We ran HSE06 on Se replacing O (5-fold site) in 6H hexagonal perovskite Ba3SrTa2O9 (1 in every 18 substituted) and found that its calculated largest Eg near the Fermi energy is 3.457 eV and its calculated E_LUMO − E_HOMO is 3.457 eV. We ran HSE06 on the (11-20) surface plane of rhombohedral YNi4ZnSn2 [#166] (6.3 Å thick) (remark: doubtful) and found that its DOS near EF (about ±0.2 eV) is 0.420 states/eV per atom. When Ni substituting for Pd (next to 4 In, 6 Pd and 4 Zn) in Pd3ZnIn2 [P4/mmm] (1 in 12) is calculated with PET-OMat-S (machine-learned potential), the substitution energy is 0.87 eV. We ran PBEsol on a neutral As vacancy (site 1 of 4) in rhombohedral Ga4BAs4Sb [#160] (40-atom supercell, elemental reference states) and found that its defect formation energy is 1.34 eV.